Calculated properties

r2SCAN with HSE06 band edges predicts that the N_i defect in L-Mg2NF has a (2+/+) defect level above the top of the valence band of 0.40 eV.
r2SCAN+SOC gives MnFeNi6 (space group P4/mmm, no. 123) a MAE per unit volume of -0.072 MJ/m³ and a MAE of -0.0050 meV per magnetic atom.
GW (G₀W₀@r2SCAN) predicts that rock-salt ZnO (space group Fm-3m) has a calculated band gap of 3.27 eV. Measurements on ZnO (wurtzite, P63mc) find a band gap of 3.2 eV.
r2SCAN+rVV10 predicts that Au(001) in contact with C49-type TiSi2(111) has a contact angle of 42 deg.
r2SCAN+rVV10 predicts that P-4m2 AlInAs2(001) [zincblende (100)] on I-42d MgGeAs2(001) (remark: not checked against measurements) has an Ev(AlInAs2) - Ev(MgGeAs2) of 0.00 eV and an Ec(AlInAs2) - Ec(MgGeAs2) of -0.09 eV.
DFT-HSE06 gives F-43m CdS(100) on F-43m InP(100), fit 2 (remark: this method missed its lab check) an Ec(CdS) - Ec(InP) of 0.07 eV. As measured, the interface of CdS with InP has a conduction band offset of 0.56 eV (in size, p-InP on N-CdS, C-V intercept).
DFT-r2SCAN predicts that the 193Ir Mössbauer spectrum of YRuIrSi2 (space group I-4m2, no. 119) has a quadrupole splitting ΔEQ of Ir of 1.65 mm/s, a zz component of the Ir electric-field-gradient tensor in its principal axis system of 10.7 ×10²¹ V/m² and an iridium electric field gradient (EFG) asymmetry parameter of 0.00.
DFT-HSE06 predicts that Ca5P3 (space group I4/mcm, no. 140) has a calculated smallest direct band-gap energy Eg,dir of 1.04 eV.
HSE06+SOC predicts that holes in C16H20FeN14S2 (space group P-1, no. 2) (remark: The holes are so heavy that they may hop rather than move in bands, which the calculation assumes) has a S at carrier concentration 1e+21 cm⁻³ and T = 300 K of 118 μV/K.
r2SCAN+rVV10 gives a film of tetragonal Sr2Nb5O9(001) on cubic Cu2O(110) (remark: this method failed a lab check: work of separation) a W_sep of 1.51 J/m2.
r2SCAN with HSE06 band edges predicts that the Cu_i defect in rutile tin(IV) oxide (space group P4_2/mnm, no. 136) (Δμ at the growth limit of lowest defect ΔHf) has a defect formation energy at the valence band maximum (q = +1) of -0.10 eV.
r2SCAN+rVV10 predicts that a film of tetragonal RuIn3(100) on cubic Sc4C3(100) has an interface dipole Δ of 1.24 eV.